crystal & case & theory & remark & log10 of an upper bound on the rate constant in cm³ molecule⁻¹ s⁻¹ (100 °C, high-pressure limit) & log10 of an upper bound on the rate constant in cm³ molecule⁻¹ s⁻¹ (200 °C, high-pressure limit) & log10 of an upper bound on the rate constant in cm³ molecule⁻¹ s⁻¹ (300 °C, high-pressure limit) & log10 of an upper bound on the rate constant in cm³ molecule⁻¹ s⁻¹ (400 °C, high-pressure limit) \\
\hline
gas-phase reaction Sc(OH)$_2$Cl + H$_2$O → Sc(OH)$_3$ + HCl & - & collision-limit rate theory on PW6B95-D3(BJ)//ωB97X-D3(BJ) & the same calculation in ωB97M-V missed its lab check on rates; no saddle was found, and the real rate may be far lower; a structure keeps a stray imaginary mode & -16.6 & -15.0 & -14.0 & -13.3 \\
Rh(Me-amd)(CO)$_2$ + HBr → RhBr(CO)$_2$ + HMe-amd (gas phase) & HMe-amd: N,N'-dimethylacetamidine, Me-amd: N,N'-dimethylacetamidinate & collision-limit rate theory on ωB97M-V//ωB97X-D3(BJ) & this method missed its lab check on rates; no saddle was found, and the real rate may be far lower; the pair may be trapped as a complex & -10.6 & -9.9 & -9.6 & -9.5 \\
gas-phase abstraction Ru(C2H5)Cp(CO)2 + F → Ru(C2H4)Cp(CO)2 + HF & - & collision theory for hard spheres 5 Å across & not checked against measurements; no saddle was found, and the real rate may be far lower & -9.3 & -9.2 & -9.2 & -9.2 \\
formation of Nb(SiCl$_3$)(CH$_3$)$_3$Cl from Nb(CH$_3$)$_3$Cl$_2$ and SiCl$_2$ via gas-phase insertion & - & collision-limit rate theory on r2SCAN-D4//ωB97X-D3(BJ) & the same calculation in ωB97M-V missed its lab check on rates; no saddle was found, and the real rate may be far lower; may be far slower at low pressure & -9.6 & -9.5 & -9.5 & -9.4 \\
the gas-phase ligand exchange TiHCl3 + AlH3 → TiH2Cl2 + AlH2Cl & - & collision-limit rate theory on ωB97M-V//ωB97X-D3(BJ) & not checked against measurements; no saddle was found, and the real rate may be far lower & -11.9 & -11.1 & -10.6 & -10.2 \\
gas-phase reaction TaH(CH$_3$)$_3$Cl + H$_2$ → TaH$_2$(CH$_3$)$_3$ + HCl & - & collision-limit rate theory on ωB97M-V//ωB97X-D3(BJ) & this method missed its lab check on rates; no saddle was found, and the real rate may be far lower & -30.3 & -25.4 & -22.3 & -20.1 \\
gas-phase ligand exchange Ni(tmeda)Cl2 + Al(CH3)3 → Ni(tmeda)(CH3)Cl + Al(CH3)2Cl & tmeda: tetramethylethylenediamine & collision-limit rate theory on PW6B95-D3(BJ)//ωB97X-D3(BJ) & not checked against measurements; no saddle was found, and the real rate may be far lower; a ground state's spin is unsure & -12.8 & -11.9 & -11.3 & -10.9 \\
gas-phase reaction Hf(N(CH3)2)3Cp + cyclo[NHSiH2NHSiH2] → Hf(NHSiH2NHSiH2N(CH3)2)(N(CH3)2)2Cp & second reactant: a molecular model of a silazane ring of two Si; surface modeled: silicon nitride & collision theory for hard spheres 5 Å across & not checked against measurements; no saddle was found, and the real rate may be far lower; one step's saddle wasn't found in DFT & -9.6 & -9.5 & -9.5 & -9.5 \\